Simulation summary

Calculations on the reaction ScI3* → ScI2* + I* on Sc/Si-terminated ScSi(010) (axes c < a < b) with rev-vdW-DF2 yield a Sc-I distance in the transition state (breaking bond) of 5.83 Å, a magnitude of the transition state's imaginary frequency (rigid slab) of 11 cm-1, a net Bader charge on the adsorbate in the transition state of -0.95 e and a zero-point correction to the forward barrier of -0.01 eV.